DFT results

transition-state theory on rev-vdW-DF2//r²SCAN+rVV10 run on a-SiO₂ (4.1 OH/nm²), reaction [CH3O3S]* + MoCl5 → Cl* + [CH3O3S]MoCl4 at a full inhibitor layer of methanesulfonic acid (bound by MeSO3H + OH* → CH3SO3* + H2O; 3.4 per nm²), less one molecule per cell,, 10 Pa gas pressure, 1.45 nm² cell (remark: not checked against measurements; a higher saddle may lie on the way; from a constrained structure, not a true saddle; one patch of a glass that a learned potential made; the slab has a lower form; with estimated vibrations) finished: Arrhenius activation energy of the reaction from the adsorbed state at 400 °C = 1.31 eV, log10 k_fwd (k_fwd in s⁻¹, adsorbed reactant) at 400 °C = 3.4, log10(k_−1/s⁻¹) for the reverse step at 400 °C = 7.7, log10 of the reaction probability per surface collision at 400 °C = -9.0